{"compound": "As substituting for Si at the Σ7 (321)[-111] symmetric tilt grain boundary in diamond-cubic Si", "system": "q = +1, boundary area per solute 1.66 nm²", "method": "DD-PBE0", "remark": "not checked against measurements; no finite-size charge correction", "E_seg at the most favorable segregation site, relative to a substitutional site in bulk Si (negative if bound) [eV]": -0.29}